Q: What does SevenNet-l3i5 (machine-learned potential) give for substitutional Mg in Au (space group Im-3m) (1 in 32)?
A: The substitution energy is -1.56 eV.